Crystal & System & Theory & Remark & Result \\
\hline
rupture of the Si–N linkage upon HF₂⁻ attack on Si(NH₂)₂(OH)–NHSiH₃ (a molecular model of silicon nitride) in aqueous media & no further explicit waters, etchant at 1 mol/L, associative path & LC-ωPBE-D3(BJ)/SMD//B3LYP-D4 & this method missed its lab check; in ωB97M-V/SMD it lies below a neighboring minimum, so is no barrier from that side; with so few waters the separated reactants lie too high, so the etchant seems too reactive & Gibbs energy of the third transition state relative to the separated reactants (Si-N breaks, 25 °C) 24.4 kJ/mol \\
the aqueous cleavage of the Si-O bond of SiF3-OSiH3 (a cluster model of SiO2) by H3PO4 with H3O⁺ & 3 further explicit waters, etchant at 1 mol/L, its parts already together, associative path & LC-ωPBE-D3(BJ)/SMD//B3LYP-D4 & this method missed its lab check; no saddle was found, so a constrained structure stands in for it & Gibbs energy of the third transition state relative to the separated reactants (Si-O breaks, 25 °C) 58.7 kJ/mol \\
oxidative attack of aqueous H₂O₂, accompanied by the H₃O⁺ ion, on the In–P bond of the In(OH)₂(H₂O)-PH₂ cluster representing InP & 3 extra explicit H2O, preassociated etchant at 1 mol/L, multistep oxidation & PBE0-D3(BJ)/SMD//B3LYP-D4 & this method missed its lab check; includes the metal's uptake of water; the metal may hold too few waters & Gibbs energy of the third transition state relative to the separated reactants (In-O forms and In-P breaks, 25 °C) -318.6 kJ/mol \\
W–O bond cleavage in WO₂(OH)-OWO₂OH (WO₃ cluster model) by HF₂⁻ and NH₄⁺ in aqueous solution & via initial addition of the incoming ligand to the metal, 1 M etchant as a preformed complex, 3 added explicit waters & r2SCAN-D4/SMD//B3LYP-D4 & this method missed its lab check; the vibrations don't confirm a saddle; includes the metal's uptake of water; the metal may hold too few waters; forms with a further bridge, which can be much lower, were left out & Gibbs energy of the third transition state relative to the separated reactants (W-O breaks, 25 °C) -56.7 kJ/mol \\
the aqueous cleavage of the Si-O bond of Si(OH)3-OH by H3PO4 & 4 further explicit waters, etchant at 1 mol/L, associative path & LC-ωPBE-D3(BJ)/SMD//B3LYP-D4 & this method missed its lab check & Gibbs energy of the third transition state relative to the separated reactants (Si-O breaks, 25 °C) 49.3 kJ/mol; Gibbs energy of the product complex relative to the separated reactants (25 °C) 12.4 kJ/mol \\
the aqueous cleavage of the Si-O bond of Si(OH)2F-OH by H3PO4 with H3O⁺ & 3 further explicit waters, etchant at 1 mol/L, its parts already together, associative path & LC-ωPBE-D3(BJ)/SMD//B3LYP-D4 & this method missed its lab check & Gibbs energy of the third transition state relative to the separated reactants (Si-O breaks, 25 °C) 46.9 kJ/mol; Gibbs energy of the product complex relative to the separated reactants (25 °C) 21.9 kJ/mol \\